Computed values

a (11-20)-oriented V2RhC surface (No. 194) (4.2 Å thick film) was studied in r2SCAN, where its mean nearest-neighbor separation equals 2.086 Å, its distance between the top and bottom atomic planes of the slab equals 2.922 Å and its smallest interatomic separation equals 1.928 Å.

The (0001) surface of CrIr3 (P63/mmc) (8.5 Å film) was studied in r2SCAN, where its mean nearest-neighbor separation equals 2.631 Å, its distance between the top and bottom atomic planes of the slab equals 6.410 Å and its smallest interatomic separation equals 2.621 Å.

Within PBEsol, the (101) surface of InTe (I4/mcm) (8.1 Å film) is found to have a mean nearest-neighbor separation of 2.872 Å, a distance between the top and bottom atomic planes of the slab of 6.234 Å and a smallest interatomic separation of 2.659 Å.

The (10-10) surface of MnNi3Ga2 (P-3m1) (10.5 Å film) was studied in r2SCAN, where its mean nearest-neighbor separation equals 2.425 Å, its distance between the top and bottom atomic planes of the slab equals 9.391 Å and its smallest interatomic separation equals 2.316 Å.

a (11-20)-oriented V4InAlC2 surface (No. 187) (5.9 Å thick film) was studied in r2SCAN, where its mean nearest-neighbor separation equals 2.142 Å, its distance between the top and bottom atomic planes of the slab equals 4.845 Å and its smallest interatomic separation equals 1.897 Å.

Within r2SCAN, a (0001)-oriented Rh2In3 surface (No. 164) (16.4 Å thick film) is found to have a mean nearest-neighbor separation of 2.725 Å, a distance between the top and bottom atomic planes of the slab of 14.81 Å and a smallest interatomic separation of 2.714 Å.

A film, in (100) orientation, of SmCoGe (around 11 angstroms thick, outermost germanium swapped out for tin) was studied in PBEsol (remark: doubtful), where its mean nearest-neighbor separation equals 2.496 Å, its thickness excluding van der Waals radii equals 10.67 Å and its shortest interatomic distance between a substituted site and the remainder of the film equals 2.541 Å.

a (010)-oriented In2AlAs3 surface (No. 44) (12.6 Å thick film) was studied in r2SCAN, where its mean nearest-neighbor separation equals 2.521 Å, its distance between the top and bottom atomic planes of the slab equals 10.84 Å and its smallest interatomic separation equals 2.459 Å.